DFT results

[DFT-PBEsol] RbO2Cl (No. 63), +0.5% biaxial strain in the (001) plane (remark: without LO-TO splitting): highest Γ-point phonon frequency = 823 cm⁻¹
[optB88-vdW] NaHTe (P21/m): volume = 23.8 Å3/atom